rhombohedral tantalum carbide Ta₃C (R3̄m), dilute Sn solute / r2SCAN / heat of solution of Sn on C's site 7.12 eV / heat of solution of Sn on C's site at saturation 7.99 eV / change of volume by one atom of Sn on C's site 20.0 Å³